DFT results

LAK on r²SCAN geometries predicts that a Ga atom (bonded to 4 O; to 5 O without the defect; 2.60 Å from the defect) at an O vacancy holding one H (charge -1; as H on metal; the missing O was bonded to 1 In, 2 Ga and 1 Zn; nearest metals Zn at 1.6 Å, In at 2.0 Å, Ga at 2.3 Å, In at 3.2 Å and Ga at 3.4 Å) in amorphous InGaZnO<sub>4</sub> with a low mass density of 5.24 g cm⁻³ (remark: such values missed their lab check; a learned potential made the glass; it may ionize in a larger cell; metals trap two of the electrons, and in HSE06 such forms are almost never as stable as charge +1; the sign means little, as η is near 1) has a quadrupole coupling C_Q of ⁷¹Ga of -20.7 MHz.